Computed values

Formula; Symmetry; Functional; Reflectance (450 nm) [%]; Reflectance (550 nm) [%]; Reflectance (633 nm) [%]; Reflectance (650 nm) [%]
hexagonal Mg3AuAl3Si2; P-62m, hexagonal; r²SCAN; 60; 57; 63; 62
TaPd9Sn2; P4/mmm; r²SCAN; 57; 64; 64; 64
FeAuSn2; P-3m1; r²SCAN; 63; 63; 64; 64
monoclinic Ba2AgAuZn; P2_1/m, monoclinic; r²SCAN; 47; 59; 60; 61
cubic Fe2TaIn; Fm-3m, cubic; r²SCAN; 47; 46; 51; 52
Sr5ZnGa4; P4/mmm; r²SCAN; 62; 60; 65; 66
CuAl2Se4; P-42m; r²SCAN; 16; 11; 11; 11
orthorhombic LaPdGa3; Cmcm, orthorhombic; r²SCAN; 47; 50; 53; 54
orthorhombic Ba3Al2SnSi; Imm2, orthorhombic; r²SCAN; 45; 41; 40; 41
trigonal Nb3V8In; P3m1, trigonal; r²SCAN; 58; 59; 60; 60
tetragonal PdCuSn; I4mm, tetragonal; r²SCAN; 48; 54; 69; 72
Nb4AlC2; Cmcm; r²SCAN; 48; 51; 53; 53
orthorhombic Y2RhPt; Pmc2_1, orthorhombic; r²SCAN; 52; 50; 54; 54
tetragonal Cu2InGeTe4; I-42m, tetragonal; r2SCAN+rVV10; 36; 32; 33; 32
tetragonal LaOsGe3; I4mm, tetragonal; r²SCAN; 49; 53; 56; 55
Hf3Co2Zn3; P-62m; r²SCAN; 52; 52; 54; 55
trigonal CaLaPt2P2; P-3m1, trigonal; r²SCAN; 30; 33; 44; 47
ErPd2Si; Pnma; r²SCAN; 48; 52; 53; 52
monoclinic Sr2InSn3; Cm, monoclinic; r²SCAN; 59; 57; 54; 54
tetragonal Fe5Co3; I4/mmm, tetragonal; r²SCAN; 52; 53; 55; 54
RbAu3Tl4; P4/mmm; r²SCAN; 55; 49; 54; 53
monoclinic Ag3GeI2F6; C2/m, monoclinic; r²SCAN; 8; 6; 7; 7
tetragonal Ta2NiIr; I4/mmm, tetragonal; r²SCAN; 58; 64; 62; 61
orthorhombic Ca2Ag3Ge; Fmmm, orthorhombic; r²SCAN; 61; 57; 62; 63